Calculated properties

| crystal | case | method | remark | monolayer thickness (from the uncoated surface's top atom to the molecules', not counting H) [Å] |
|---|---|---|---|---|
| bare RuAl(110) | ordered monolayer of the thiol C4H10S (R-SH → RS* + ½ H2, R = butyl), 5.32 molecules per nm², 2 per cell | rev-vdW-DF2 | this kind of calculation missed its lab check; r2SCAN+rVV10's magnetism here may be an artefact | 6.7 |